Relaxed structures from a DFT study of a Si vacancy near the interface of Si3N4 on Si(001)

They can include metastable forms and reference structures, such as a clean host or a free molecule. Learned potentials proposed many of the starting structures, and made any amorphous part.

A periodic cell (H18N72Si162, charge -2), relaxed in r2SCAN:
252
Lattice="11.5491 0 0 0 11.5491 0 0.5542 0.4135 28.1478" pbc="T T T"
N 6.858 3.526 0.042
Si 6.559 8.938 0.049
N 11.398 5.019 0.084
N 6.545 10.627 0.122
H 0.128 5.969 0.302
N 4.035 3.931 0.463
N 4.15 0.21 0.567
Si 9.705 0.444 0.813
Si 9.921 4.547 0.981
Si 9.716 8.458 0.973
Si 2.476 3.459 1.152
Si 5.635 3.795 1.23
Si 2.541 11.515 1.244
Si 2.811 7.72 1.363
Si 5.635 11.404 1.42
Si 5.21 7.824 1.568
Si 9.956 2.356 2.236
Si 2.123 5.658 2.383
Si 9.763 6.373 2.39
Si 5.874 5.798 2.548
Si 9.624 10.187 2.501
Si 5.977 1.909 2.599
Si 2.159 9.638 2.607
Si 2.258 1.802 2.716
Si 5.704 9.671 2.955
Si 0.172 6.041 3.738
Si 0.19 2.135 3.814
Si 8.022 2.149 3.755
Si 7.87 6.036 3.807
Si 0.089 9.872 3.804
Si 3.955 5.761 3.943
Si 7.817 9.835 3.984
Si 4.129 1.917 4.087
Si 3.831 9.719 4.268
Si 0.147 0.215 5.236
Si 0.165 4.09 5.152
Si 7.921 4.062 5.16
Si 0.149 7.912 5.189
Si 7.884 0.257 5.266
Si 7.846 7.872 5.287
Si 4.03 3.908 5.356
Si 3.925 7.687 5.397
Si 3.988 0.114 5.542
Si 2.036 4.007 6.622
Si 6.013 4.008 6.613
Si 9.814 4.035 6.574
Si 9.799 7.843 6.618
Si 1.989 0.193 6.743
Si 6.003 0.177 6.733
Si 9.795 0.174 6.656
Si 1.977 7.828 6.699
Si 5.929 7.818 6.663
Si 9.792 2.136 7.996
Si 1.997 5.893 8.045
Si 5.976 5.9 8.026
Si 9.8 5.922 8.003
Si 5.972 9.748 8.029
Si 9.794 9.761 8.013
Si 1.992 2.136 8.066
Si 5.984 2.13 8.051
Si 2.014 9.771 8.056
Si 3.989 2.144 9.332
Si 3.99 5.94 9.316
Si 4 9.77 9.338
Si 7.905 2.13 9.425
Si 7.897 5.88 9.408
Si 7.883 9.746 9.412
Si 11.644 2.127 9.467
Si 11.655 5.845 9.468
Si 11.665 9.785 9.472
Si 3.983 0.175 10.632
Si 7.942 0.168 10.73
Si 3.972 4.064 10.713
Si 4.006 7.835 10.723
Si 11.569 0.206 10.829
Si 7.875 7.795 10.772
Si 11.705 7.798 10.785
Si 7.955 4.017 10.88
Si 11.577 3.971 10.958
Si 5.931 0.227 11.933
Si 2.072 0.226 11.996
Si 2.093 4.051 12.134
Si 5.898 4.061 12.055
Si 2.11 7.823 12.143
Si 5.914 7.817 12.119
Si 9.791 7.752 12.15
Si 9.692 0.323 12.343
Si 9.728 3.772 12.547
Si 5.986 2.116 13.341
Si 2.066 9.854 13.339
Si 5.984 9.866 13.281
Si 2.168 2.102 13.423
Si 9.785 9.749 13.352
Si 2.134 5.923 13.616
Si 5.891 5.896 13.566
Si 9.801 5.886 13.629
Si 8.228 2.052 14.048
Si 11.566 2.084 14.302
Si 4.05 10.019 14.563
Si 7.87 9.742 14.69
Si 11.698 9.793 14.718
Si 4.097 2.188 14.783
Si 7.816 5.823 14.94
Si 11.764 5.913 15.012
Si 4.035 5.924 15.11
Si 7.92 0.308 15.722
Si 11.663 0.283 15.888
Si 7.932 3.625 15.898
Si 11.751 3.719 15.999
Si 4.131 8.223 15.97
Si 4.038 0.281 16.112
Si 7.768 7.851 16.142
Si 11.85 7.983 16.239
Si 4.033 3.801 16.546
H 9.605 9.784 17.136
Si 9.708 0.685 17.198
Si 9.829 3.149 17.212
Si 9.743 8.293 17.287
Si 6.105 11.744 17.277
Si 1.987 11.802 17.341
Si 5.937 8.56 17.438
Si 2.357 8.69 17.375
Si 6.237 3.211 17.554
Si 1.822 3.309 17.676
N 6.195 10.184 18.078
N 2.103 10.263 18.231
N 6.332 1.555 18.404
N 1.641 1.643 18.452
N 2.791 7.454 18.545
N 9.833 3.99 18.83
N 5.67 7.463 18.775
H 6.95 10.149 18.774
N 6.693 4.331 18.881
N 1.36 4.525 18.909
H 6.45 6.834 18.939
H 11.594 7.184 18.895
Si 9.937 11.159 19.33
N 4.047 5.125 19.413
Si 4.201 6.861 19.396
N 11.139 9.889 19.427
Si 1.37 7.341 19.52
Si 8.259 4.063 19.618
Si 9.835 8.712 19.585
Si 11.353 4.246 19.716
Si 1.252 10.153 19.763
Si 0.795 1.369 20.002
Si 5.407 4.306 20.12
N 8.761 10.08 20.092
N 10.679 0.87 20.173
Si 6.437 1.686 20.157
Si 2.494 4.9 20.224
H 10.061 1.664 20.297
N 1.644 8.741 20.541
N 7.843 2.62 20.578
N 5.126 2.71 20.648
N 0.518 2.922 20.628
N 1.762 6.334 20.797
N 1.597 11.539 20.789
H 4.003 10.228 20.863
N 8.412 5.047 21.046
N 9.312 7.766 20.975
H 6.167 8.728 20.957
N 10.968 5.064 21.241
N 4.171 7.174 21.184
N 6.009 0.571 21.473
Si 2.589 7.722 21.514
N 5.803 5.093 21.622
H 6.541 5.785 21.577
Si 8.369 9.229 21.568
Si 9.61 6.147 21.651
N 6.64 9.231 21.709
N 3.105 4.373 21.784
N 4.002 10.4 21.87
Si 11.261 3.481 22.008
Si 8.313 3.587 21.951
Si 4.905 1.807 22.111
Si 4.306 5.693 22.179
Si 2.661 11.48 22.2
N 3.19 1.579 22.334
Si 5.717 10.584 22.261
N 9.796 2.773 22.355
H 11.6 8.739 22.445
Si 2.516 3.108 22.802
H 11.032 11.556 22.793
N 11.316 7.971 23.043
N 2.418 8.079 23.103
N 0.831 3.04 23.193
N 8.971 9.54 23.217
N 9.294 6.411 23.397
N 8.001 3.807 23.673
N 8.231 0.941 23.848
N 5.449 2.03 23.791
Si 9.82 8.082 23.81
N 2.107 10.845 23.791
N 10.898 11.516 23.803
Si 9.114 2.414 23.872
N 4.234 5.929 23.893
Si 1.114 7.431 23.922
N 6.061 10.821 23.982
N 1.367 5.788 24.081
H 4.448 7.927 24.207
Si 9.233 11.075 24.168
Si 2.676 9.251 24.298
Si 6.594 0.88 24.427
N 3.086 3.519 24.352
H 0.604 5.272 24.509
Si 8.397 5.318 24.455
Si 2.836 5.194 24.725
N 4.309 8.817 24.678
Si 11.994 2.744 24.817
Si 0.807 11.537 24.764
N 7.048 6.29 24.875
N 10.285 2.51 25.044
Si 4.468 2.784 25.047
Si 5.5 5.627 25.005
N 1.412 8.436 25.317
Si 5.564 9.768 25.267
N 1.296 1.486 25.524
N 10.099 8.392 25.541
N 5.242 4.124 25.779
N 8.81 10.828 25.848
N 11.948 4.08 25.891
N 9.107 4.868 25.998
N 11.895 10.713 26.141
N 6.578 0.998 26.177
Si 10.306 3.711 26.233
N 3.927 1.723 26.301
N 6.985 8.83 26.275
Si 11.666 9.034 26.252
Si 8.821 9.216 26.349
Si 6.772 7.065 26.433
N 2.819 5.323 26.47
N 4.75 10.573 26.503
N 5.197 6.504 26.558
Si 2.308 1.711 26.934
Si 5.037 0.625 26.993
H 4.049 10.023 26.982
Si 7.999 11.926 27.029
Si 1.419 4.568 27.15
Si 4.446 5.047 27.062
H 10.256 3.234 27.612
Si 8.584 5.07 27.674
N 7.794 6.572 27.678
Si 11.994 11.072 27.823
N 9.033 1.31 27.903
N 2.06 3.176 27.932
N 11.597 9.243 28.021
N 2.036 11.878 27.993
H 7.751 2.971 28.143
H 8.383 7.301 28.07
H 2.98 8.311 28.079
N 8.842 8.993 28.06

A periodic cell (H18N72Si162, charge -2), relaxed in r2SCAN:
252
Lattice="11.5491 0 0 0 11.5491 0 0.5542 0.4135 28.1478" pbc="T T T"
H 7.19 2.579 0.001
N 6.86 3.549 0.049
Si 6.564 8.957 0.048
N 11.406 5.034 0.081
N 6.554 10.647 0.116
H 0.14 5.984 0.292
N 4.038 3.955 0.465
N 4.159 0.229 0.566
Si 9.713 0.465 0.803
Si 9.929 4.571 0.984
Si 9.718 8.476 0.975
Si 2.48 3.483 1.154
Si 5.637 3.827 1.237
Si 2.55 11.539 1.244
Si 2.816 7.759 1.357
Si 5.649 11.433 1.414
Si 5.214 7.859 1.566
Si 9.964 2.382 2.231
Si 2.131 5.708 2.389
Si 9.77 6.406 2.39
Si 9.633 10.218 2.491
Si 5.984 1.94 2.599
Si 5.88 5.842 2.551
Si 2.164 9.673 2.605
Si 2.267 1.829 2.718
Si 5.723 9.708 2.946
Si 0.18 6.1 3.743
Si 0.198 2.178 3.811
Si 8.03 2.192 3.751
Si 7.877 6.092 3.811
Si 0.096 9.921 3.798
Si 3.965 5.84 3.951
Si 7.83 9.886 3.979
Si 4.138 1.963 4.088
Si 3.848 9.78 4.244
Si 0.175 4.142 5.14
Si 7.931 4.113 5.149
Si 0.156 0.26 5.235
Si 0.156 7.978 5.197
Si 7.897 0.304 5.265
Si 4.042 3.971 5.332
Si 7.859 7.937 5.292
Si 3.948 7.787 5.41
Si 4.003 0.153 5.538
Si 2.057 4.073 6.595
Si 6.018 4.074 6.591
Si 9.825 4.095 6.561
Si 9.805 7.939 6.633
Si 2.004 0.236 6.734
Si 6.015 0.221 6.729
Si 9.806 0.232 6.659
Si 1.992 7.936 6.701
Si 5.954 7.925 6.684
Si 2.026 2.192 8.018
Si 5.981 2.186 8.009
Si 9.807 2.199 7.984
Si 2.045 5.98 7.991
Si 5.973 5.979 7.99
Si 9.81 5.999 7.972
Si 6.032 9.842 8.105
Si 1.99 9.858 8.114
Si 9.799 9.855 8.063
Si 4.004 2.174 9.312
Si 4.007 5.98 9.312
Si 7.886 6.021 9.35
Si 4.012 9.807 9.343
Si 7.887 2.179 9.373
Si 11.698 2.185 9.408
Si 11.708 6.007 9.376
Si 7.95 9.922 9.552
Si 11.627 9.932 9.575
Si 4.012 0.206 10.624
Si 3.998 4.083 10.702
Si 7.891 4.118 10.718
Si 11.702 4.117 10.748
Si 4.013 7.865 10.726
Si 7.907 7.88 10.793
Si 11.687 7.88 10.803
Si 8.062 0.4 10.913
Si 11.534 0.402 10.954
Si 5.955 0.244 11.927
Si 2.096 0.228 11.971
Si 9.794 3.87 12.091
Si 2.102 4.071 12.105
Si 5.924 4.074 12.051
Si 2.109 7.844 12.137
Si 5.926 7.84 12.116
Si 9.793 7.769 12.21
Si 9.813 1.481 12.63
Si 9.802 9.888 13.217
Si 5.898 2.112 13.338
Si 2.053 9.863 13.346
Si 6.003 9.878 13.29
Si 2.145 2.094 13.382
Si 9.801 5.784 13.562
Si 2.132 5.921 13.6
Si 5.89 5.901 13.556
Si 8.001 1.859 14.312
Si 11.595 1.876 14.381
Si 7.939 9.664 14.632
Si 4.05 10.006 14.554
Si 11.641 9.701 14.674
Si 4.034 2.18 14.798
Si 7.826 5.755 14.907
Si 11.746 5.838 14.974
Si 4.027 5.911 15.1
Si 7.912 3.586 15.945
Si 7.861 11.662 15.853
Si 11.645 11.671 15.949
Si 11.693 3.644 15.973
Si 4.121 8.203 15.957
Si 4.018 0.253 16.118
Si 7.774 7.795 16.119
Si 11.833 7.912 16.222
Si 4.005 3.782 16.557
H 9.608 9.733 17.136
Si 9.69 0.62 17.233
Si 9.806 3.08 17.235
Si 9.736 8.241 17.285
Si 6.052 11.656 17.343
Si 5.923 8.485 17.435
Si 2.343 8.638 17.366
Si 1.977 11.748 17.358
Si 6.204 3.153 17.573
Si 1.796 3.255 17.666
N 6.102 10.09 18.15
N 2.099 10.21 18.238
N 6.305 1.499 18.43
N 1.62 1.599 18.457
N 2.78 7.409 18.541
N 5.671 7.349 18.741
N 9.817 3.949 18.834
H 6.383 6.623 18.77
H 6.856 10.058 18.847
N 6.676 4.286 18.886
N 1.337 4.485 18.89
H 11.579 7.152 18.903
N 4.03 5.074 19.41
Si 4.189 6.809 19.386
N 11.131 9.857 19.442
Si 9.931 11.126 19.361
Si 1.36 7.306 19.517
Si 8.244 4.029 19.628
Si 9.823 8.679 19.587
Si 11.338 4.213 19.715
Si 1.246 10.114 19.769
Si 0.784 1.335 20.016
Si 5.39 4.267 20.127
N 8.748 10.049 20.1
N 10.671 0.835 20.209
Si 6.429 1.653 20.178
Si 2.477 4.856 20.218
H 10.051 1.626 20.348
N 1.636 8.701 20.543
N 7.832 2.592 20.593
N 0.514 2.895 20.632
N 5.115 2.676 20.66
N 1.753 6.294 20.791
N 1.596 11.505 20.79
H 4.003 10.197 20.87
N 8.403 5.022 21.048
N 9.304 7.74 20.981
H 6.149 8.669 21.003
N 10.958 5.04 21.235
N 4.162 7.142 21.171
N 6.005 0.543 21.49
Si 2.581 7.684 21.513
N 5.796 5.065 21.618
H 6.527 5.763 21.556
Si 8.361 9.199 21.577
Si 9.601 6.124 21.653
N 6.633 9.2 21.728
N 3.098 4.345 21.783
N 3.999 10.375 21.876
Si 11.258 3.465 22.012
Si 8.304 3.568 21.962
Si 4.896 1.78 22.124
Si 4.3 5.667 22.174
Si 2.659 11.454 22.203
N 3.182 1.554 22.344
Si 5.712 10.557 22.274
N 9.791 2.762 22.363
H 11.6 8.729 22.447
Si 2.512 3.087 22.809
H 11.034 11.553 22.791
N 11.317 7.961 23.044
N 2.421 8.06 23.102
N 0.826 3.028 23.198
N 8.972 9.527 23.218
N 9.298 6.396 23.399
N 7.998 3.796 23.683
N 8.23 0.932 23.845
N 5.448 2.022 23.794
Si 9.822 8.07 23.813
N 2.106 10.828 23.792
N 10.901 11.512 23.802
Si 9.113 2.404 23.882
N 4.235 5.918 23.886
Si 1.113 7.419 23.923
N 6.059 10.811 23.989
N 1.367 5.775 24.075
H 4.452 7.921 24.214
Si 9.236 11.067 24.165
Si 2.676 9.235 24.297
Si 6.594 0.871 24.425
N 3.087 3.511 24.352
H 0.605 5.259 24.506
Si 8.397 5.311 24.46
Si 2.837 5.186 24.721
N 4.309 8.811 24.682
Si 11.99 2.738 24.824
Si 0.812 11.532 24.763
N 7.05 6.289 24.872
Si 4.473 2.783 25.049
Si 5.502 5.627 25
N 10.282 2.505 25.056
N 1.412 8.425 25.317
Si 5.563 9.763 25.276
N 1.3 1.482 25.524
N 10.101 8.389 25.544
N 5.244 4.126 25.779
N 8.817 10.83 25.846
N 11.948 4.077 25.893
N 9.109 4.869 26.003
N 11.905 10.71 26.14
N 6.582 1.001 26.172
Si 10.306 3.711 26.241
N 3.931 1.724 26.301
N 6.986 8.835 26.272
Si 11.671 9.032 26.255
Si 8.824 9.219 26.349
Si 6.773 7.07 26.428
N 2.82 5.327 26.463
N 5.197 6.51 26.549
N 4.752 10.574 26.51
Si 2.313 1.718 26.934
Si 5.043 0.628 26.993
H 4.047 10.031 26.99
Si 8.008 11.937 27.022
Si 1.421 4.574 27.148
Si 4.447 5.055 27.058
H 10.264 3.253 27.626
Si 8.591 5.086 27.678
N 7.797 6.585 27.673
Si 12.001 11.08 27.821
N 9.042 1.327 27.889
N 2.068 3.187 27.933
N 11.602 9.251 28.023
N 2.043 11.889 27.994
H 8.378 7.318 28.07
H 2.989 8.356 28.072
N 8.845 9.006 28.061

A periodic cell (H18N72Si162, charge +2), relaxed in HSE06:
252
Lattice="11.5491 0 0 0 11.5491 0 0.5542 0.4135 28.1478" pbc="T T T"
H 7.202 2.56 0.001
Si 6.549 8.937 0.032
N 6.865 3.527 0.057
N 11.416 5.003 0.121
N 6.536 10.625 0.131
H 0.074 5.986 0.243
N 4.037 3.94 0.473
N 4.142 0.212 0.577
Si 9.699 0.445 0.806
Si 9.922 4.542 0.98
Si 9.708 8.469 0.963
Si 2.484 3.456 1.149
Si 5.633 3.795 1.226
Si 2.537 11.513 1.241
Si 2.808 7.712 1.362
Si 5.624 11.395 1.419
Si 5.202 7.823 1.562
Si 9.951 2.356 2.222
Si 2.117 5.65 2.366
Si 9.762 6.381 2.376
Si 5.869 5.801 2.534
Si 9.618 10.193 2.495
Si 5.971 1.902 2.587
Si 2.155 9.629 2.598
Si 2.257 1.798 2.712
Si 5.691 9.661 2.953
Si 8.02 2.145 3.73
Si 0.169 6.042 3.714
Si 0.185 2.135 3.793
Si 7.867 6.037 3.781
Si 0.083 9.866 3.784
Si 3.948 5.764 3.92
Si 7.809 9.829 3.966
Si 4.127 1.914 4.074
Si 3.816 9.712 4.259
Si 0.161 4.094 5.119
Si 7.912 4.063 5.123
Si 0.143 0.211 5.202
Si 7.874 0.255 5.232
Si 0.146 7.91 5.163
Si 4.025 3.911 5.324
Si 7.837 7.867 5.261
Si 3.916 7.678 5.382
Si 3.978 0.107 5.522
Si 9.808 4.042 6.527
Si 9.788 0.166 6.609
Si 2.032 4.015 6.58
Si 6.006 4.014 6.569
Si 5.927 7.81 6.637
Si 9.791 7.83 6.581
Si 1.976 0.191 6.712
Si 5.997 0.172 6.698
Si 1.959 7.813 6.681
Si 9.783 2.135 7.925
Si 2.005 2.145 8.008
Si 5.951 2.135 7.99
Si 1.982 5.876 8.027
Si 5.952 5.893 7.992
Si 9.788 5.913 7.971
Si 5.956 9.747 7.994
Si 2.038 9.767 8.014
Si 9.786 9.757 7.963
Si 3.98 2.15 9.3
Si 7.887 2.157 9.324
Si 3.974 5.946 9.288
Si 4.005 9.759 9.32
Si 11.642 2.143 9.372
Si 11.625 5.819 9.449
Si 7.879 5.901 9.356
Si 7.884 9.7 9.362
Si 11.663 9.695 9.395
Si 4.017 0.18 10.587
Si 7.84 0.201 10.606
Si 11.734 0.194 10.657
Si 3.931 4.069 10.672
Si 4.002 7.83 10.702
Si 7.836 4.019 10.792
Si 7.85 7.785 10.761
Si 11.709 7.76 10.778
Si 11.558 3.917 10.931
Si 9.774 11.384 11.835
Si 5.926 0.224 11.947
Si 5.834 4.1 12.04
Si 2.129 11.716 11.97
Si 2.062 4.083 12.111
Si 9.777 7.678 12.107
Si 2.115 7.806 12.127
Si 5.898 7.816 12.111
Si 9.584 3.812 12.407
Si 2.268 2.097 13.304
Si 5.965 2.157 13.298
Si 2.096 9.828 13.336
Si 5.987 9.862 13.27
Si 9.794 9.657 13.398
Si 2.141 5.927 13.619
Si 5.868 5.914 13.573
Si 9.761 5.849 13.652
Si 8.139 2.244 14.218
Si 4.069 10.014 14.571
Si 7.858 9.784 14.684
Si 11.737 9.76 14.707
Si 0.493 2.035 14.762
Si 4.115 2.211 14.821
Si 7.788 5.884 14.954
Si 11.762 5.959 14.983
Si 4.026 5.934 15.13
Si 7.967 0.349 15.723
Si 7.915 3.747 16.013
Si 4.134 8.227 15.986
Si 11.619 11.711 16.008
Si 4.062 0.281 16.105
Si 11.723 3.85 16.099
Si 7.782 7.908 16.154
Si 11.844 7.991 16.266
Si 4.032 3.835 16.578
H 9.631 9.831 17.102
Si 9.692 0.708 17.264
Si 9.818 3.168 17.278
Si 9.75 8.343 17.312
Si 6.121 11.785 17.289
Si 2.057 0.261 17.402
Si 5.936 8.582 17.45
Si 2.367 8.695 17.392
Si 6.218 3.225 17.62
Si 1.86 3.305 17.749
N 6.25 10.216 18.03
N 2.102 10.27 18.233
N 6.338 1.578 18.41
N 1.66 1.647 18.458
N 2.782 7.447 18.528
N 5.643 7.504 18.774
H 6.963 10.182 18.767
N 9.831 4.007 18.851
N 6.685 4.343 18.904
N 1.358 4.522 18.923
H 11.603 7.202 18.864
H 6.468 7.029 19.122
N 4.042 5.125 19.4
Si 4.189 6.865 19.411
N 11.146 9.896 19.413
Si 9.942 11.154 19.386
Si 1.369 7.345 19.524
Si 9.837 8.724 19.622
Si 8.249 4.08 19.657
Si 11.352 4.252 19.755
Si 1.252 10.163 19.788
Si 0.804 1.373 20.043
N 8.772 10.087 20.113
N 10.69 0.892 20.156
Si 6.44 1.705 20.198
Si 5.395 4.317 20.154
Si 2.501 4.91 20.249
H 10.073 1.661 20.392
N 1.654 8.742 20.526
N 7.847 2.636 20.59
N 0.527 2.93 20.644
N 5.123 2.716 20.66
N 1.754 6.34 20.795
N 1.608 11.546 20.793
H 4.015 10.271 20.876
N 9.306 7.771 20.977
H 6.146 8.714 21.015
N 8.417 5.058 21.069
N 4.161 7.174 21.179
N 10.966 5.065 21.258
N 6.009 0.583 21.483
Si 2.584 7.729 21.526
N 5.797 5.113 21.63
H 6.558 5.777 21.603
Si 8.366 9.232 21.604
Si 9.615 6.16 21.685
N 6.643 9.252 21.719
N 3.115 4.381 21.788
N 4.008 10.42 21.884
Si 11.264 3.485 22.037
Si 8.327 3.595 21.979
Si 4.903 1.812 22.137
Si 4.304 5.703 22.202
Si 2.671 11.49 22.233
N 3.187 1.592 22.334
Si 5.72 10.597 22.29
N 9.801 2.763 22.357
H 11.601 8.768 22.514
Si 2.52 3.118 22.821
H 11.027 11.561 22.814
N 11.309 7.954 23.039
N 2.409 8.09 23.106
N 0.839 3.05 23.205
N 8.983 9.546 23.226
N 9.288 6.422 23.412
N 8.02 3.812 23.684
N 5.448 2.033 23.804
Si 9.823 8.086 23.829
N 2.098 10.855 23.794
N 10.893 11.529 23.821
N 8.232 0.949 23.865
Si 9.123 2.413 23.89
N 4.234 5.941 23.905
Si 1.111 7.429 23.934
N 6.067 10.827 23.999
N 1.377 5.79 24.094
H 4.43 7.933 24.238
Si 9.232 11.084 24.191
Si 2.666 9.262 24.307
Si 6.596 0.885 24.447
N 3.091 3.526 24.362
H 0.622 5.278 24.541
Si 8.399 5.324 24.477
Si 2.842 5.198 24.745
N 4.299 8.837 24.68
Si 12.005 2.758 24.834
Si 0.803 11.551 24.777
N 7.048 6.289 24.89
Si 5.499 5.634 25.02
N 10.298 2.531 25.051
Si 4.47 2.786 25.064
N 1.4 8.45 25.312
Si 5.561 9.773 25.282
N 1.3 1.493 25.534
N 10.097 8.406 25.549
N 5.235 4.132 25.788
N 11.956 4.093 25.901
N 8.801 10.834 25.861
N 9.113 4.88 26.012
N 11.894 10.723 26.148
N 6.573 1.001 26.191
Si 10.315 3.726 26.245
N 3.927 1.724 26.312
N 6.981 8.833 26.287
Si 11.659 9.049 26.253
Si 6.771 7.065 26.445
Si 8.817 9.223 26.356
N 2.82 5.328 26.486
N 4.754 10.571 26.522
N 5.195 6.508 26.564
Si 2.311 1.714 26.944
Si 5.035 0.624 27.002
H 4.032 10.031 26.977
Si 7.991 11.929 27.042
Si 4.444 5.052 27.07
Si 1.425 4.568 27.164
H 10.258 3.237 27.625
Si 8.579 5.076 27.682
N 7.784 6.576 27.701
Si 11.99 11.076 27.827
N 9.019 1.314 27.919
N 2.068 3.178 27.945
N 11.59 9.255 28.022
N 2.026 11.885 28.005
H 8.384 7.307 28.07
H 2.973 8.306 28.083
N 8.833 8.993 28.064
